2H-stacked MoTe2 (P63/mmc) in which tantalum substitutes for 2% of the molybdenum atoms (impurity density 2.6×10²⁰ cm⁻³), bulk layered crystal, periodic array of neutral dopants, at the undoped r2SCAN+rVV10 lattice, no spin-orbit coupling by LAK on r2SCAN+rVV10 geometries (remark: the same calculation in HSE06 missed its lab check; the sampled k-points may miss some valleys) -> optical effective mass of the undoped host with the same number of holes in a jellium background 1.14 m_0, unscreened plasma energy of the undoped host at the same hole concentration with a jellium background 0.561 eV
F-43m phase of AlP with C-for-P substitution at 6.25% of the P positions (doping level 1.5×10²¹ cm⁻³), periodic array of neutral dopants, at the undoped r2SCAN lattice, no spin-orbit coupling by HSE06 on r2SCAN geometries (remark: this method missed its lab check) -> hole optical mass from rigid-band filling of the pure host to the same carrier concentration 0.638 m_0, unscreened free-carrier plasma energy from rigid emptying of the undoped host's valence bands to the same hole concentration 1.81 eV
2H-stacked WSe2 (P63/mmc) in which zirconium substitutes for 4.17% of the tungsten atoms (impurity density 6.7×10²⁰ cm⁻³), bulk layered crystal, periodic array of neutral dopants, at the undoped r2SCAN+rVV10 lattice, no spin-orbit coupling by r2SCAN on r2SCAN+rVV10 geometries (remark: the same calculation in HSE06 missed its lab check) -> hole optical mass from rigid-band filling of the pure host to the same carrier concentration 0.869 m_0, unscreened free-carrier plasma energy from rigid emptying of the undoped host's valence bands to the same hole concentration 1.46 eV
2H-stacked MoTe2 (P63/mmc) in which bromine substitutes for 1.56% of the tellurium atoms (impurity density 4.1×10²⁰ cm⁻³), bulk layered crystal, periodic array of neutral dopants, at the undoped r2SCAN+rVV10 lattice, site symmetry 3m, no spin-orbit coupling by LAK on r2SCAN+rVV10 geometries (remark: the same calculation in HSE06 missed its lab check; another form is close in energy, and other methods may prefer it) -> optical effective mass for the same electron doping modeled by a rigid Fermi-level shift in the undoped host 0.581 m_0, unscreened plasmon energy of the undoped host at matched electron density in the rigid-band approximation (RBA) 0.981 eV
beryllium-doped AlAs (F-43m) with a dopant concentration of 6.8×10²⁰ atoms/cm³ (3.12% of the aluminum replaced), periodic array of neutral dopants, at the undoped r2SCAN lattice, no spin-orbit coupling by TASK on r2SCAN geometries (remark: the same calculation in HSE06 missed its lab check) -> hole optical mass from rigid-band filling of the pure host to the same carrier concentration 0.554 m_0, unscreened free-carrier plasma energy from rigid emptying of the undoped host's valence bands to the same hole concentration 1.30 eV
2H-stacked WS2 (P63/mmc) in which nitrogen substitutes for 1% of the sulfur atoms (impurity density 3.7×10²⁰ cm⁻³), bulk layered crystal, periodic array of neutral dopants, at the undoped r2SCAN+rVV10 lattice, no spin-orbit coupling by LAK on r2SCAN+rVV10 geometries (remark: the same calculation in HSE06 missed its lab check) -> hole optical mass from rigid-band filling of the pure host to the same carrier concentration 0.692 m_0, unscreened free-carrier plasma energy from rigid emptying of the undoped host's valence bands to the same hole concentration 0.856 eV
heavily magnesium-doped InAlP2 (P-4m2) with 12.5% aluminum-site substitution (1.4×10²¹ cm⁻³), ordered alloy, periodic array of neutral dopants, at the undoped r2SCAN lattice, no spin-orbit coupling by HSE06 on r2SCAN geometries (remark: this method missed its lab check) -> hole optical mass from rigid-band filling of the pure host to the same carrier concentration 0.667 m_0, unscreened free-carrier plasma energy from rigid emptying of the undoped host's valence bands to the same hole concentration 1.68 eV
GaAlAs2 (P-4m2) with Mg on 6.25% of the Ga sites (6.8×10²⁰ cm⁻³), ordered alloy, periodic array of neutral dopants, at the undoped r2SCAN lattice, no spin-orbit coupling by TASK on r2SCAN geometries (remark: the same calculation in HSE06 missed its lab check) -> hole optical mass from rigid-band filling of the pure host to the same carrier concentration 0.479 m_0, unscreened free-carrier plasma energy from rigid emptying of the undoped host's valence bands to the same hole concentration 1.40 eV
InAlP2 (P-4m2) with 3.12% C substitution for P (6.8×10²⁰ cm⁻³), ordered alloy, periodic array of neutral dopants, at the undoped r2SCAN lattice, no spin-orbit coupling by TASK on r2SCAN geometries (remark: the same calculation in HSE06 missed its lab check) -> hole optical mass from rigid-band filling of the pure host to the same carrier concentration 0.646 m_0, unscreened free-carrier plasma energy from rigid emptying of the undoped host's valence bands to the same hole concentration 1.21 eV
Cd-doped InAlP2 (P-4m2, 6.25% of In sites substituted, 6.8×10²⁰ cm⁻³), ordered alloy, periodic array of neutral dopants, at the undoped r2SCAN lattice, no spin-orbit coupling by TASK on r2SCAN geometries (remark: the same calculation in HSE06 missed its lab check) -> hole optical mass from rigid-band filling of the pure host to the same carrier concentration 0.646 m_0, unscreened free-carrier plasma energy from rigid emptying of the undoped host's valence bands to the same hole concentration 1.21 eV
BP (F-43m) with Se on 6.25% of the P sites (2.7×10²¹ cm⁻³), periodic array of neutral dopants, at the undoped r2SCAN lattice, no spin-orbit coupling by r²SCAN (remark: the same calculation in HSE06 missed its lab check) -> optical effective mass for the same electron doping modeled by a rigid Fermi-level shift in the undoped host 0.443 m_0, unscreened plasmon energy of the undoped host at matched electron density in the rigid-band approximation (RBA) 2.89 eV
F-43m phase of AlP with Mg-for-Al substitution at 6.25% of the Al positions (doping level 1.5×10²¹ cm⁻³), periodic array of neutral dopants, at the undoped r2SCAN lattice, no spin-orbit coupling by LAK on r2SCAN geometries (remark: the same calculation in HSE06 missed its lab check) -> hole optical mass from rigid-band filling of the pure host to the same carrier concentration 0.692 m_0, unscreened free-carrier plasma energy from rigid emptying of the undoped host's valence bands to the same hole concentration 1.74 eV
BAs (F-43m) with Sn on 1.56% of the B sites (5.7×10²⁰ cm⁻³), periodic array of neutral dopants, at the undoped r2SCAN lattice, no spin-orbit coupling by LAK on r2SCAN geometries (remark: the same calculation in HSE06 missed its lab check) -> optical effective mass for the same electron doping modeled by a rigid Fermi-level shift in the undoped host 0.335 m_0, unscreened plasmon energy of the undoped host at matched electron density in the rigid-band approximation (RBA) 1.53 eV
F-43m phase of GaP with Sn-for-Ga substitution at 6.25% of the Ga positions (doping level 1.5×10²¹ cm⁻³), periodic array of neutral dopants, at the undoped r2SCAN lattice, no spin-orbit coupling by r²SCAN (remark: the same calculation in HSE06 missed its lab check; the sampled k-points may miss some valleys) -> optical effective mass m*_opt of the dopant-free host with as many extra electrons and a uniform neutralizing background 0.401 m_0, unscreened plasma frequency of the undoped host with the same number of electrons in a jellium background 2.30 eV
2H-WSe2 (P63/mmc) with Ti on 4.17% of the W sites (6.7×10²⁰ cm⁻³), bulk layered crystal, periodic array of neutral dopants, at the undoped r2SCAN+rVV10 lattice, no spin-orbit coupling by r2SCAN on r2SCAN+rVV10 geometries (remark: the same calculation in HSE06 missed its lab check; the sampled k-points may miss some valleys) -> optical effective mass of the undoped host with the same number of holes in a jellium background 0.874 m_0, unscreened plasma energy of the undoped host at the same hole concentration with a jellium background 1.46 eV
F-43m phase of AlP with Si-for-Al substitution at 6.25% of the Al positions (doping level 1.5×10²¹ cm⁻³), periodic array of neutral dopants, at the undoped r2SCAN lattice, no spin-orbit coupling by LAK on r2SCAN geometries (remark: the same calculation in HSE06 missed its lab check) -> optical effective mass for the same electron doping modeled by a rigid Fermi-level shift in the undoped host 0.484 m_0, unscreened plasmon energy of the undoped host at matched electron density in the rigid-band approximation (RBA) 2.08 eV
cubic SrTiO3 (Pm-3m) with a 3.7% Ta fraction on the Ti sublattice (6.2×10²⁰ cm⁻³), periodic array of neutral dopants, at the undoped r2SCAN lattice, no spin-orbit coupling by r²SCAN (remark: the same calculation in HSE06 missed its lab check; forms that distort the whole host were lower) -> optical effective mass for the same electron doping modeled by a rigid Fermi-level shift in the undoped host 0.714 m_0, unscreened plasmon energy of the undoped host at matched electron density in the rigid-band approximation (RBA) 1.10 eV
F-43m phase of GaP with Zn-for-Ga substitution at 6.25% of the Ga positions (doping level 1.5×10²¹ cm⁻³), periodic array of neutral dopants, at the undoped r2SCAN lattice, no spin-orbit coupling by r²SCAN (remark: the same calculation in HSE06 missed its lab check) -> hole optical mass from rigid-band filling of the pure host to the same carrier concentration 0.483 m_0, unscreened free-carrier plasma energy from rigid emptying of the undoped host's valence bands to the same hole concentration 2.10 eV
anatase TiO2 (I41/amd) doped with F on 1.56% of the O sites (9.1×10²⁰ cm⁻³), periodic array of neutral dopants, at the undoped r2SCAN lattice, no spin-orbit coupling by TASK on r2SCAN geometries (remark: the same calculation in HSE06 missed its lab check) -> optical effective mass for the same electron doping modeled by a rigid Fermi-level shift in the undoped host 0.911 m_0, unscreened plasmon energy of the undoped host at matched electron density in the rigid-band approximation (RBA) 1.18 eV
zinc-doped GaP (F-43m) with a dopant concentration of 3.9×10²⁰ atoms/cm³ (1.56% of the gallium replaced), periodic array of neutral dopants, at the undoped r2SCAN lattice, no spin-orbit coupling by TASK on r2SCAN geometries (remark: the same calculation in HSE06 missed its lab check) -> hole optical mass from rigid-band filling of the pure host to the same carrier concentration 0.423 m_0, unscreened free-carrier plasma energy from rigid emptying of the undoped host's valence bands to the same hole concentration 1.12 eV
SrTiO3 in the cubic Pm-3m structure with 6.25% of the Ti atoms replaced by Sb (1.0×10²¹ cm⁻³), periodic array of neutral dopants, at the undoped r2SCAN lattice, no spin-orbit coupling by LAK on r2SCAN geometries (remark: the same calculation in HSE06 missed its lab check; forms that distort the whole host were lower) -> optical effective mass for the same electron doping modeled by a rigid Fermi-level shift in the undoped host 0.769 m_0, unscreened plasmon energy of the undoped host at matched electron density in the rigid-band approximation (RBA) 1.37 eV